[r²SCAN+D3(BJ)] Hf2O3 (space group C2/m, no. 12): electronic density of states near the Fermi level (within about 0.2 eV) = 0.322 states/eV per atom
[r²SCAN] Y2Zr2Rh3 (space group R-3m, no. 166), +0.5% biaxial strain in the (0001) plane: electronic density of states near the Fermi level (within about 0.2 eV) = 0.532 states/eV per atom, strain energy Es = 0.357 meV/atom, average in-plane normal stress (+ tensile, − compressive) = 0.668 GPa
[HSE] MnAgIn2Te4 (space group I-42m): electronic density of states near the Fermi level (within about 0.2 eV) = 0.306 states/eV per atom, spin polarization around the Fermi energy = -64.15 %, maximum local spin moment = 4.393 μ_B
[GGA-PBEsol] LaOs2Ge2 (space group I4/mmm, no. 139), on the lattice of PuOs2Ge2: electronic density of states near the Fermi level (within about 0.2 eV) = 0.524 states/eV per atom
[BLYP] Ca2Au5Al2 (space group P4/mmm, no. 123), +1% biaxial strain in the (100) plane, other dimensions held (remark: doubtful): electronic density of states near the Fermi level (within about 0.2 eV) = 0.489 states/eV per atom
[HSE] MnPtGe (space group P6_3/mmc, no. 194): electronic density of states near the Fermi level (within about 0.2 eV) = 0.268 states/eV per atom, spin polarization around the Fermi energy = 2.59 %, maximum local spin moment = 4.249 μ_B
[GGA-PBEsol] HfPdAuAl (space group F-43m, no. 216): electronic density of states near the Fermi level (within about 0.2 eV) = 0.440 states/eV per atom, average electron speed at the Fermi level = 6.044 10⁵ m/s, shear modulus (VRH average) = 15.14 GPa, Young's modulus E in the Hill approximation = 44.07 GPa, elastic constant C11 = 175.5 GPa, elastic constant C12 = 161.6 GPa
[GGA-PBEsol] LaRu2GeSi (space group I4mm, no. 107): electronic density of states near the Fermi level (within about 0.2 eV) = 0.455 states/eV per atom
[r²SCAN] Rh8Cu (space group I4/mmm), at 8 GPa: electronic density of states near the Fermi level (within about 0.2 eV) = 1.574 states/eV per atom
[r²SCAN] CaTiIrAl (space group P4/nmm, no. 129), -0.5% biaxial strain in the (110) plane (remark: doubtful: the average over energy may be far from the value at the Fermi level itself, and can even change the other way): electronic density of states near the Fermi level (within about 0.2 eV) = 0.206 states/eV per atom
[OFR2] TaSe2 (space group R-3m, no. 166): electronic density of states near the Fermi level (within about 0.2 eV) = 0.560 states/eV per atom, average electron speed at the Fermi level = 4.769 10⁵ m/s
[DFT-LDA] Ti2CoZn (space group P4/mmm, no. 123): electronic density of states near the Fermi level (within about 0.2 eV) = 0.947 states/eV per atom, average electron speed at the Fermi level = 2.521 10⁵ m/s
[GGA-PBEsol] V5Pd (space group C2/m), -2.25% biaxial strain in the (001) plane, other dimensions held: electronic density of states near the Fermi level (within about 0.2 eV) = 0.855 states/eV per atom, strain energy Es = 20.48 meV/atom, average in-plane normal stress (+ tensile, − compressive) = -11.67 GPa
[r²SCAN] MnFe6 (space group C2/m), +2% uniaxial strain along [010] (remark: not the ground state; doubtful: it relaxed to a cell whose proportions differ from the given one's by over 8%): electronic density of states near the Fermi level (within about 0.2 eV) = 0.805 states/eV per atom, spin polarization around the Fermi energy = -65.50 %, maximum local spin moment = 3.530 μ_B, strain energy Es = 3.105 meV/atom, uniaxial stress (tension positive) = 3.442 GPa
[GGA-PBEsol] AuGaO2 (space group P6_3/mmc, no. 194), on the lattice of AgGaO2: electronic density of states near the Fermi level (within about 0.2 eV) = 0.095 states/eV per atom
[OFR2] HgSe2 (space group Fm-3m, no. 225): electronic density of states near the Fermi level (within about 0.2 eV) = 0.840 states/eV per atom, average electron speed at the Fermi level = 6.096 10⁵ m/s
[r²SCAN] LaZrN2 (space group R-3m, no. 166), +1.5% biaxial strain in the (0001) plane: electronic density of states near the Fermi level (within about 0.2 eV) = 0.263 states/eV per atom, average electron speed at the Fermi level = 7.537 10⁵ m/s, strain energy Es = 6.115 meV/atom, average in-plane normal stress (+ tensile, − compressive) = 4.572 GPa
[PBEsol+SOC] YbAs (space group Fm-3m, no. 225): electronic density of states near the Fermi level (within about 0.2 eV) = 0.115 states/eV per atom
[optB88-vdW] FeRh2Pt3 (space group P3m1, no. 156): electronic density of states near the Fermi level (within about 0.2 eV) = 1.417 states/eV per atom, spin polarization around the Fermi energy = 3.30 %, maximum local spin moment = 2.677 μ_B
[r²SCAN+D3(BJ)] WNb2S4Se2 (space group P3m1): electronic density of states near the Fermi level (within about 0.2 eV) = 0.654 states/eV per atom
[r²SCAN+SOC] Hf3Zr3Ta2N2 (space group Fmmm, no. 69), on the lattice of Zr3Ti3Ta2N2: electronic density of states near the Fermi level (within about 0.2 eV) = 0.583 states/eV per atom
[HSE12] Sc6In2N (space group Fm-3m, no. 225): electronic density of states near the Fermi level (within about 0.2 eV) = 0.670 states/eV per atom
[r²SCAN] SrCuO2 (space group Cmmm): electronic density of states near the Fermi level (within about 0.2 eV) = 0.274 states/eV per atom, shear modulus (VRH average) = 47.69 GPa, Young's modulus E in the Hill approximation = 125.7 GPa, Hill-averaged Poisson ratio = 0.318, longitudinal wave velocity of the polycrystalline aggregate = 5.581 km s⁻¹, transverse acoustic velocity vT in polycrystalline form = 2.885 km s⁻¹
[HLE17] Fe2IrAl3 (space group P4/mmm, no. 123): electronic density of states near the Fermi level (within about 0.2 eV) = 0.673 states/eV per atom, spin polarization around the Fermi energy = -49.89 %, maximum local spin moment = 1.975 μ_B
[rVV10] CO2 (space group Fm-3m): electronic density of states near the Fermi level (within about 0.2 eV) = 0.838 states/eV per atom, average electron speed at the Fermi level = 3.525 10⁵ m/s, ΔE (vs. P42/mnm phase) = 3541 meV/atom
[TM] anti-ThCr2Si2-type Gd2BiO2: electronic density of states near the Fermi level (within about 0.2 eV) = 0.133 states/eV per atom, spin polarization around the Fermi energy = -6.59 %, maximum local spin moment = 6.745 μ_B
[GGA-PBEsol] Pb2CaNSb (space group P4/mmm, no. 123): electronic density of states near the Fermi level (within about 0.2 eV) = 0.377 states/eV per atom
[r²SCAN] LaAl2Si2 (space group P-3m1, no. 164): electronic density of states near the Fermi level (within about 0.2 eV) = 0.370 states/eV per atom
[WC] Y2Pt3Pd3 (space group Pmmm, no. 47), +3% biaxial strain in the (001) plane: electronic density of states near the Fermi level (within about 0.2 eV) = 0.716 states/eV per atom
[vdW-DF2] Rh2Ag (space group P-3m1, no. 164), on the lattice of Rh2Pd: electronic density of states near the Fermi level (within about 0.2 eV) = 1.136 states/eV per atom, average electron speed at the Fermi level = 3.778 10⁵ m/s
[vdW-DF-C09] Sc5RhZn4 (space group P4/mmm, no. 123): electronic density of states near the Fermi level (within about 0.2 eV) = 0.840 states/eV per atom
[r²SCAN-L] Ti4MoC2N3 (space group R3m, no. 160): electronic density of states near the Fermi level (within about 0.2 eV) = 0.407 states/eV per atom